gas-phase dissociative electron attachment e⁻ + ScPhCl2 → ScCl2⁻ + Ph / B2GP-PLYP-D3(BJ)//ωB97X-D3(BJ) (remark: not checked against measurements) / thermochemical threshold at 0 K 2.07 eV
the gas-phase ion-pair formation e⁻ + SiF3(SMe) → SiF3⁻ + SMe⁺ (rearranged) + e⁻ / PBE0-D3(BJ)//ωB97X-D3(BJ) (remark: not checked against measurements) / thermochemical threshold at 0 K 9.59 eV